{"formula": "CoCu", "sg": "P-6m2", "case": "(11-20) surface, 7.5 Å film", "xc": "PBE", "total magnetic moment per atom [μB/atom]": 0.85}
{"formula": "hcp Ni", "sg": "P6₃/mmc", "xc": "PBEsol", "total magnetic moment per atom [μB/atom]": 0.67, "lab value": "Ni (fcc, Fm-3m): saturation moment per atom 0.606 μB (0 K)"}